Compound & Space group & expt. & Functional & Result \\
\hline
monoclinic Ba$_2$GeSe$_5$ & P2$_1$/c, #14 & - & r²SCAN+rVV10 shifted to the HSE06 gap & refractive index at long wavelengths 2.53; electronic permittivity 6.41; refractive index at 589 nm 2.84; birefringence at long wavelengths 0.178; birefringence at 589 nm 0.307; onset of direct absorption at 1 per μm 2.29 eV \\
orthorhombic In$_2$TiO$_5$ (indium titanate) & Cmcm, #63 & - & r²SCAN + SOC & valence spin splitting 0.00 meV; valence spin splitting coefficient α 0.00 eV Å; conduction spin splitting 0.00 meV; conduction spin splitting coefficient α 0.00 eV Å \\
monoclinic RuAsP & P2/m, #10 & RuAsP (loellingite, Pnnm): density 7.41 g/cm³ (298 K) & r²SCAN & energy above hull 40 meV/atom; cohesive energy 4.71 eV/atom; density 7.29 g/cm³ \\
monoclinic Mg$_2$PdGa$_2$ & C2/m, #12 & - & r²SCAN & shear modulus 21.9 GPa; Young's modulus 59.7 GPa; Poisson ratio 0.36; density 5.36 g/cm³; hydrostatic bulk modulus 71.7 GPa; universal anisotropy index 1.1 \\
monoclinic PuICl$_6$ & C2/m, #12 & - & HSE & computed band gap 0.79 eV \\
Ca4MgGa & C2/c & - & r²SCAN & electrons per atom (filled shells, Ga 4s) 1.7; band centre from the Fermi level (filled shells, Ga 4s) -5.58 eV; electrons per atom (filled shells, Ga 4p) 3.4; band centre from the Fermi level (filled shells, Ga 4p) -1.15 eV \\
hexagonal Hf$_2$NbB$_6$ & P6/mmm, #191 & - & r²SCAN & states at the Fermi level per eV per atom of its element (Hf 5d) 0.33; states at the Fermi level per eV per atom of its element (Nb 4d) 0.67; states at the Fermi level per eV per atom of its element (B 2p) 0.076 \\
triclinic Tl(H$_2$S)(SH) & P$\bar{1}$, #2 & - & r²SCAN+rVV10 & bulk over shear modulus 2.15; longitudinal sound speed 2.03 km/s; transverse sound speed 1.09 km/s; mean sound speed 1.22 km/s; Debye temperature 138 K; minimum lattice thermal conductivity 0.34 W/(m K) \\
tetragonal Ca$_2$NiO$_3$Br & P4/nmm, #129 & - & HSE & computed gap of one spin 2.10 eV \\
monoclinic Ag2Mo2O7 & P21/c & - & r²SCAN & shear modulus 18.2 GPa; Young's modulus 50.0 GPa; Poisson ratio 0.37; density 5.82 g/cm³; hydrostatic bulk modulus 64.6 GPa; universal anisotropy index 0.56 \\
triclinic C$_{12}$H$_{17}$BO$_4$S & P$\bar{1}$, #2 & - & r²SCAN+rVV10 & field gradient Vzz (B) 2.70 ×10²¹ V/m²; field gradient's asymmetry (B) 0.47; quadrupole coupling size (B) 2.65 MHz; highest NQR line (B) 1.37 MHz; field gradient Vzz (S) 16.7 ×10²¹ V/m²; field gradient's asymmetry (S) 0.67 \\
LiGdOS & P4/nmm & - & r²SCAN & energy above hull 41 meV/atom; cohesive energy 5.51 eV/atom; density 5.50 g/cm³ \\
Sr2PaNpO8 & P2/m & - & r²SCAN & nearest neighbours (Np–O) 1.91 Å; nearest neighbours (Pa–O) 2.05 Å; nearest neighbours (Sr–O) 2.46 Å \\
tetragonal RbBa$_2$Nb$_3$O$_{10}$ & P4/mmm, #123 & - & HSE & computed least direct gap 3.22 eV; computed band gap with spin-orbit coupling 2.80 eV \\
Cs2CuPdCl6 & I4/mmm & - & r²SCAN+U+rVV10 & volume 24.8 Å³ per atom \\
V4W2Ga3C3 & C2/c & - & r²SCAN & field gradient Vzz (W) 7.05 ×10²¹ V/m²; field gradient's asymmetry (W) 0.01 \\